Calculated properties

InSr [R$\bar{3}$m] (initially R$\bar{3}$m) was studied in LDA, where its density of states within about 0.2 eV of the Fermi energy equals 0.363 states/eV per atom and its average v$_{F}$ equals 3.076 10⁵ m/s.

Ta$_{4}$Ge$_{3}$P [R$\bar{3}$m] was studied in PET-MAD-S 1.6 (machine-learned potential), where its stiffness matrix element C44 equals 87.47 GPa, its Hill-averaged Poisson ratio equals 0.353, its polycrystalline longitudinal elastic wave velocity v$_{l}$ equals 4.245 km/s, its polycrystalline shear wave velocity equals 2.025 km/s and its Debye temperature (elastic) equals 262.1 K.

Within r2SCAN-L, TaHf [Pm$\bar{3}$m] (biaxial ε$_{∥}$ = -2.25%, (001) plane) (remark: doubtful) is found to have a strain energy E$_{s}$ of -2.070 meV atom⁻¹.

Within evGW0@r2SCAN, Ga$_{2}$In$_{4}$P$_{5}$As [P3m1] (uniaxial strain ε = +4.5% along [1$\bar{1}$00]) is found to have a calculated energy band gap of 0.7 eV.

KCuGaF6 [C2] was studied in PBEsol, where its net spin moment equals 0.1 Bohr magnetons per atom.

Ta6VFe [Cmmm] was studied in PET-OMat-S (machine-learned potential), where its cell volume per atom equals 17 A^3/atom.

Rb2Li2ZrS4 [C2] was studied in optB88-vdW (remark: doubtful: it includes the strain energy of another functional's geometry), where its energy per atom referenced to the C222-ordered phase with 100% unlike pairs equals 114.5 meV atom⁻¹.

Within r2SCAN+D3(BJ), ordered Hf$_{0.8}$Ti$_{0.2}$SSe [P3m1] (biaxial ε$_{∥}$ = +1%, (0001) plane) is found to have a cell volume per atom of 24 A^3/atom.

Within MACE-MPA-0 (machine-learned potential), Pt$_{2}$ZrSc$_{3}$ [P4/mmm] is found to have a stiffness matrix element C44 of 53.72 GPa, a Hill-averaged Poisson ratio of 0.330, a polycrystalline longitudinal elastic wave velocity v$_{l}$ of 4.124 km/s, a polycrystalline shear wave velocity of 2.077 km/s and a Debye temperature (elastic) of 257.4 K.

LaYScAlO6 [R3] (-0.5% uniaxial strain along [11-20]) was studied in PBEsol (remark: doubtful), where its directional harmonic mean hole mass ⟨1/m$_{h}$*⟩⁻¹ equals 1.795 m_e.

Within HISS, Ag$_{2}$Nb [Immm] is found to have a calculated energy band gap of 0.0 eV.

Au$_{4}$PdY [Cmcm] was studied in HSE06, where its enthalpy of formation equals -0.6 eV atom⁻¹.

SnIr$_{7}$ [Fm$\bar{3}$m] was studied in LDA, where its Hill-averaged Poisson ratio equals 0.276, its polycrystalline longitudinal elastic wave velocity v$_{l}$ equals 5.357 km/s, its polycrystalline shear wave velocity equals 2.980 km/s and its Debye temperature (elastic) equals 405.3 K.

Within HSE06, GeTiO$_{3}$ [P4mm] (4 GPa) is found to have a cell volume per atom of 12 A^3/atom.

CdSr2O3 [C2/c] was studied in PBEsol, where its enthalpy of formation equals -2.2 eV atom⁻¹.

WTaSi$_{3}$C$_{5}$ [P3m1] was studied in r2SCAN, where its lattice constant a equals 3.146 Å, its unit-cell parameter c equals 13.53 Å, its density equals 7.289 g/cc and its average nearest-neighbour interatomic distance equals 1.941 Å.

Within PBEsol+DMFT, VTaSi$_{6}$C$_{8}$ [Pm] is found to have a calculated energy band gap of 0.0 eV.

Within HSE06, Na$_{2}$CsSbSe$_{4}$ [I$\bar{4}$2m] (uniaxial strain ∥ [100]: +1.6%, transverse dimensions constant) is found to have a calculated min. direct gap of 2.735 eV, a directional harmonic mean hole mass ⟨1/m$_{h}$*⟩⁻¹ of 1.639 m_e, a strain energy E$_{s}$ of 0.806 meV atom⁻¹ and a longitudinal stress in uniaxial tension (+) or compression (−) of 0.544 GPa.

Within r2SCAN+SOC, MnSrO$_{3}$ [R$\bar{3}$c] (moments aligned ferromagnetically) is found to have a net spin moment of 0.6 Bohr magnetons per atom.

Chevrel-phase Mo$_{3}$Te$_{4}$ (biaxial ε$_{∥}$ = +1.6%, (11$\bar{2}$0) plane) was studied in LDA, where its calculated energy band gap equals 0.0 eV. As measured, unstrained Mo3Te4 (hR15, R-3) has a band gap of 0 eV (a metal, no gap).

NiLiNaRbO$_{2}$ [I$\bar{4}$m2] was studied in HSE06, where its maximum spin magnetic moment on a single atom equals 0.809 μ_B.

Within r2SCAN+D3(BJ), ZrWTa$_{2}$Se$_{8}$ [P$\bar{6}$m2] is found to have an enthalpy of formation of -0.9 eV atom⁻¹.

Mo$_{3}$VS$_{7}$Se [Cm] (uniaxial strain ε = -1% along [001]) was studied in rVV10, where its cell volume per atom equals 19 A^3/atom.

Au$_{4}$Sc$_{3}$ [I4/mmm] was studied in MS-PBEl, where its density of states within about 0.2 eV of the Fermi energy equals 0.755 states/eV per atom.

Cu$_{4}$LiMn$_{7}$ [Pmm2] was studied in SevenNet-0 (machine-learned potential), where its enthalpy of formation equals 0.3 eV atom⁻¹.

Within MACE-MPA-0 (machine-learned potential), MnHf$_{4}$ [I4/m] (in the unit cell of Ta$_{4}$Mn) is found to have a B$_{0}$ of 199 GPa.

Within TM, VSe [P63/mmc] (+0.8% uniaxial strain along [1-100]) (remark: not the ground state) is found to have a calculated energy band gap of 0.0 eV.

Within HSE12s, Al$_{3}$Cu$_{6}$Eu$_{2}$Ba [C2/m] (biaxial ε$_{∥}$ = +1.2%, (010) plane) is found to have a calculated energy band gap of 0.0 eV.

Within LDA, ZnSnPb$_{2}$S$_{4}$ [Pm] is found to have an electron effective mass m* of 0.50 m_e.

GeC [P3m1] (at 20 GPa) was studied in GLLB-SC, where its calculated energy band gap equals 3.0 eV.

Within rev-vdW-DF2, SnZrS$_{2}$Te$_{2}$ [P$\bar{3}$m1] is found to have a cell volume per atom of 26 A^3/atom.

Within MS0, Hf2IrPtCu2Al2 [P-4m2] is found to have a density of states within about 0.4 eV of the Fermi energy of 0.433 states/eV per atom.